Crystal	Space group	Case	Functional	Remark	Result
Zr6IrCu5	Cmmm	(010) surface plane, 20.4-Å-thick slab	PBEsol	doubtful: the cells may differ in a second way, such as a distortion that only some of them made, so their differences needn't come from the stated change	surface energy σ 1.80 J/m^2
InGa5Al2As8	R3m	-	r²SCAN	-	theoretical widest gap in the density of states around EF 0.623 eV; theoretical gap between the highest occupied and lowest unoccupied levels 0.623 eV
Tl4ZrS4	C2/m	-	HSE06	-	theoretical widest gap in the density of states around EF 1.792 eV; theoretical gap between the highest occupied and lowest unoccupied levels 1.792 eV
Sc4Ru3Ga	R-3m	-	WC	doubtful: it includes the strain energy of another functional's geometry	ΔHf -0.63 eV per atom
BaCoO3	Cmcm	(100) surface plane, 5.7-Å-thick slab	r²SCAN	-	net magnetization 0.60 μB per atom
ZrPtS2Se2	P-3m1	-	r2SCAN+D3(BJ)	-	cell parameter a 3.684 angstrom; unit-cell edge length c 11.40 angstrom
Sr4Bi2Sb	I-42d	silicon-for-antimony substitution (Si_Sb), substituted fraction x = 1/4	rev-vdW-DF2	doubtful: it includes the strain energy of another functional's geometry	substitution energy 2.35 eV
La3YO6	P-6m2	-	HSE06	-	theoretical widest gap in the density of states around EF 2.833 eV; theoretical gap between the highest occupied and lowest unoccupied levels 2.833 eV